Within DFT (PBEsol), PbZrMg₂O₆ (R3) (on the lattice of Mg2ZrSnO6) is found to have a Voigt–Reuss–Hill shear modulus of 76.65 GPa, a modulus of elasticity (Hill average) of 198.9 GPa, an elastic stiffness c11 of 288.2 GPa, an elastic stiffness c12 of 139.7 GPa and an elastic stiffness c13 of 104.1 GPa.
Al₅As₄Sb (R3̄m) was studied in PET-OMAD-S (machine-learned potential), where its Voigt–Reuss–Hill shear modulus equals 35.12 GPa, its modulus of elasticity (Hill average) equals 91.06 GPa, its elastic stiffness c11 equals 123.0 GPa, its elastic stiffness c12 equals 51.02 GPa, its elastic stiffness c13 equals 52.34 GPa and its elastic stiffness c33 equals 114.2 GPa.
Within DFT (PBEsol), Ca2LaBiO6 (R-3) is found to have a Voigt–Reuss–Hill shear modulus of 55.71 GPa, a modulus of elasticity (Hill average) of 143.3 GPa, an elastic stiffness c11 of 209.4 GPa, an elastic stiffness c12 of 95.04 GPa and an elastic stiffness c13 of 66.22 GPa.
Within PET-OMat-S (machine-learned potential), Y₂La₄Ge₃Se₃ (C2/m) is found to have a Voigt–Reuss–Hill shear modulus of 32.46 GPa, a modulus of elasticity (Hill average) of 82.42 GPa, a Hill-averaged Poisson ratio of 0.270, an isotropic aggregate V_P of 4.211 km/s, a transverse acoustic velocity v_T in polycrystalline form of 2.365 km/s and a Debye temperature from elastic constants of 257.0 K.